{"compound": "NaLaV2O5F", "space_group": "Pmma", "method": "r2SCAN meta-GGA", "volume [Å³ per atom]": 11.4}
{"compound": "Cs2NiAs2", "space_group": "P21/c", "method": "r2SCAN meta-GGA", "volume [Å³ per atom]": 40.1}
{"compound": "MnGa3O6", "space_group": "P-1", "method": "r2SCAN+U", "volume [Å³ per atom]": 10.7}
{"compound": "BiAl3Te3", "space_group": "C2221", "method": "r2SCAN+rVV10", "volume [Å³ per atom]": 31.8}